Simulation summary

According to r2SCAN + T-matrix, F incorporated on the C sublattice in 3C-silicon carbide (net charge: +2, unpaired electrons: 1) (remark: not checked against measurements; the defect's scattering is probably a little low; a charged defect's resonance can depend on the cell's size; leaves out scattering by the defect's spin or reorientation; rough, as an atom is too loosely held to be harmonic) has a ν_res, lowest resonant scattering frequency of phonons, sharp or broad, from phase shifts of 2.6 THz.